DFT results

amorphous InGaZnO4 with a low mass density of 4.75 g cm⁻³, O atom (bonded to 1 In, 1 Ga and 1 Zn; to 2 In, 1 Ga and 1 Zn without the defect; 2.78 Å from the defect) at an O vacancy holding one H (charge -1; as H on metal; the missing O was bonded to 2 In and 1 Ga; nearest metals Ga at 1.7 Å, In at 1.9 Å, Ga at 3.3 Å, Zn at 3.6 Å and In at 3.7 Å) by HSE06 on r²SCAN geometries (remark: such values missed their lab check; a learned potential made the glass; it may ionize in a larger cell; metals trap two of the electrons, and in HSE06 such forms are almost never as stable as charge +1) -> ¹⁷O C_Q 4.58 MHz
α-quartz O2Si in P3221, No. 154, silver interstitial, total magnetic moment 1 μB for q = 0 and 0 μB for q = -1, metastable configuration at q = 0 by r²SCAN (remark: one charge is never the lowest (negative U); such values missed their lab check) -> lattice relaxation energy in charge state 0, starting from the relaxed structure of charge state -1 1.02 eV, dimensionless Huang–Rhys coupling constant S for the defect relaxing in charge state 0 from its charge -1 geometry 24, effective phonon energy at charge 0, 0/-1 configuration coordinate 32 meV, lattice relaxation energy in charge state -1, starting from the relaxed structure of charge state 0 1.11 eV, dimensionless Huang–Rhys coupling constant S for the defect relaxing in charge state -1 from its charge 0 geometry 25, effective phonon energy at charge -1, 0/-1 configuration coordinate 36 meV
pristine Ru(0001), reaction Ru(EtCp)2 → C14H17Ru* + H* (by C-H scission; Ru(EtCp)2 = bis(ethylcyclopentadienyl)ruthenium) at a full inhibitor layer of isopropanol (bound by iPrOH → C3H7O* + ½ H2; 3.8 per nm²), in-plane cell area 1.57 nm², pressure of the gas 10 Pa by transition-state theory on optB88-vdW//r²SCAN+rVV10 (remark: not checked against measurements; an unconfirmed saddle; assumes that the H is carried off; the inhibitors move aside, over an unknown barrier; with estimated vibrations) -> log10 of the site-normalised net rate (s⁻¹) at 150 °C, parallel reactions not considered -5.7, log10 of the site-normalised net rate (s⁻¹) at 250 °C, parallel reactions not considered -4.9, log10 of the site-normalised net rate (s⁻¹) at 350 °C, parallel reactions not considered -4.3
hydroxylated (-111)-oriented monoclinic HfO2 surface with 2.3 × 10¹⁴ terminal and 2.3 × 10¹⁴ bridging OH per cm², band of the torsion of OH bonded to Hf (mixed with the bend of OH bonded to Hf; the higher in wavenumber of 2 such; one mode per cell) at the reacting site after the step O-H* + HfI4 → O-HfI3* + HI, supercell cross-section 1.3 nm² by rev-vdW-DF2 (remark: such values missed their lab check in r2SCAN+rVV10; the product may have lower forms) -> harmonic normal-mode frequency 535 cm-1